Calculated properties

formula, symmetry, theory, result, measured
Zr2TlPbP, P3m1, r2SCAN+rVV10, density 8.87 g/cm³; energy above competing phases 172 meV/atom; cohesive energy 4.83 eV/atom; states at Fermi level 0.60 per eV per atom, -
CaLu2S4, Imma, r²SCAN, density 5.12 g/cm³; energy above competing phases 26 meV/atom; cohesive energy 5.57 eV/atom, "CaLu2S4 (Yb3S4 type, Pnma): density 5.43 g/cm³ (X-ray density, X-ray diffraction)"
CaIn(211) surface, Pm-3m, r²SCAN, work function 3.28 eV, -
BaHfCo4Si4, P4/mmm, r²SCAN, density 7.02 g/cm³; energy above competing phases 50 meV/atom; cohesive energy 5.11 eV/atom; states at Fermi level 0.50 per eV per atom, -